Computed values

| formula | space group | system | experimental value | theory | electron affinity χ [eV] |
|---|---|---|---|---|---|
| Sb2Se3 | P21/c | (010) surface, ending in Se over Se and 2 Sb, from the bulk band edges | Sb2Se3 (Pnma): electron affinity = 4.15 eV | hybrid DFT (HSE06) | 4.06 |
| CuIrSiS4 | Imma | (101) surface, ending in Si over Cu, from the bulk band edges | - | hybrid DFT (HSE06) | 3.69 |